DFT results

We ran DFT (r2SCAN) on HfPt2Ga2 (Pmmn, orthorhombic) and found that its electric field gradient Vzz at Hf is -7.97 ×10²¹ V/m², its electric field gradient asymmetry η at the hafnium nucleus is 0.17, its abs(CQ) for Hf is 649 MHz and its highest NQR transition frequency for Hf is 139 MHz.